Calculated properties

r²SCAN+SOC gives the (100) face of ScRu2P2 (I4/mmm, no. 139) (t_film = 6.0 Å) a surface energy σ of 2.1 J/m². WC gives the (101) face of La4PdNi (P4/mcc, no. 124) (t_film = 9.5 Å) (remark: doubtful: it includes the strain energy of another functional's geometry) a surface energy σ of 1.1 J/m². HSE06 gives the (11-20) face of Cs4BeP2 (R-3m, no. 166) (t_film = 14.9 Å) a surface energy σ of 0.2 J/m². r²SCAN+D3(BJ) predicts that the (100) surface of VMoRu (P4/nmm) (6.0 Å film) has a surface energy σ of 3.6 J/m².